First-principles data

Formula & Case & Theory & Remark & Electronic energy of the quartet relative to the doublet [eV] \\
\hline
gaseous RuF3Cl⁺ & doublet, cation of: chlorotrifluororuthenium & ωB97M-V//ωB97X-D3(BJ) & a ground state's spin is unsure & 0.24 \\
gaseous Mo(CO)(NO) & name: carbonyl(nitrosyl)molybdenum & PBE0-D3(BJ)//ωB97X-D3(BJ) & the quartet is spin-contaminated, so the true gap may differ much; a ground state's spin is unsure & 0.10 \\
gaseous Mo(NtBu)(NMe2)2⁻ & doublet, anion of: (tert-butylimido)bis(dimethylamido)molybdenum & ωB97M-V//ωB97X-D3(BJ) & - & 0.35 \\
gaseous Mo(C6H6)(CO)⁺ & doublet, cation of: (benzene)(carbonyl)molybdenum & r2SCAN-D4//ωB97X-D3(BJ) & - & 0.47 \\
gaseous PtOCl2⁻ & doublet, anion of: dichlorooxoplatinum & r2SCAN-D4//ωB97X-D3(BJ) & - & 0.06 \\
gaseous FeCp(SiH3)(CO)⁻ & doublet, anion of: carbonyl(cyclopentadienyl)(silyl)iron & ωB97M-V//ωB97X-D3(BJ) & - & 0.49 \\
gaseous Rh(NH2)2 & name: diamidorhodium & B2GP-PLYP-D3(BJ)//ωB97X-D3(BJ) & - & 0.57 \\
gaseous IrOI⁺ & doublet, cation of: iodooxoiridium & B2GP-PLYP-D3(BJ)//ωB97X-D3(BJ) & a ground state's spin is unsure & 0.05 \\
gaseous RuFCl3⁺ & doublet, cation of: trichlorofluororuthenium & r2SCAN-D4//ωB97X-D3(BJ) & - & 0.09 \\
gaseous Ir(hfac)⁻ & doublet, anion of: (hexafluoroacetylacetonato)iridium & B2GP-PLYP-D3(BJ)//ωB97X-D3(BJ) & - & 0.36 \\
gaseous RuO(OH)2⁻ & doublet, anion of: dihydroxooxoruthenium & ωB97M-V//ωB97X-D3(BJ) & - & 0.58 \\
gaseous Ta(NEt2)2 & name: bis(diethylamido)tantalum & B2GP-PLYP-D3(BJ)//ωB97X-D3(BJ) & - & 0.33 \\
gaseous Mo(C6H6)⁻ & doublet, anion of: (benzene)molybdenum & r2SCAN-D4//ωB97X-D3(BJ) & - & 0.19 \\
gaseous Nb(OH)3⁻ & doublet, anion of: trihydroxoniobium & B2GP-PLYP-D3(BJ)//ωB97X-D3(BJ) & spin-contaminated & 0.09 \\
gaseous Mo(CO)2(N2)⁻ & doublet, anion of: dicarbonyl(dinitrogen)molybdenum & ωB97M-V//ωB97X-D3(BJ) & - & 0.31 \\
gaseous TiCl(OEt)⁻ & doublet, anion of: chloro(ethoxo)titanium & PBE0-D3(BJ)//ωB97X-D3(BJ) & - & 0.14 \\